DFT-LDA run on InAl3Ga2As6 in P3m1 (remark: doubtful: it includes the strain energy of another functional's geometry) finished: ΔEf = -0.4 eV atom⁻¹
DFT (PBE) run on GaMnNi2 in I4/mmm, (100) slab, 3.8 Å thick film finished: calculated band gap Eg = 0.0 eV [lab value: bulk GaMnNi2 (phase not stated): band gap 0 eV (metallic, no gap)]
r²SCAN+D3(BJ) run on indium(III) antimonide (InSb) in Pmmn, (010) slab, 15.2 Å thick film (remark: doubtful: it includes the strain energy of another functional's geometry) finished: surface energy = 0.5 J/m²
DFT (PBEsol) run on ordered Sr0.25Ca0.75O in R-3m finished: direction-averaged hole mass mh (harmonic mean) = 0.823 m_0, shear modulus (VRH average) = 72.81 GPa, E_VRH = 178.6 GPa, stiffness matrix element C11 = 202.2 GPa, stiffness matrix element C12 = 60.88 GPa
SevenNet-l3i5+D3(BJ) (machine-learned potential) run on scandium aluminate (ScAlO3) in R3m, (11-20) slab, 8.0 Å thick film finished: surface energy = 1.6 J/m²
DFT-LDA run on alpha-copper indium diselenide, (110) slab, 12.2 Å thick film (remark: doubtful: it includes the strain energy of another functional's geometry) finished: surface energy = 0.5 J/m²
PBE0@PBE run on AlGa2NP2 in Cm, (010) slab, 3.7 Å thick film finished: calculated band gap Eg = 3.8 eV
SevenNet-l3i5 (machine-learned potential) run on In3Ni2 in P-3m1, (10-10) slab, 7.5 Å thick film finished: surface energy = 0.9 J/m²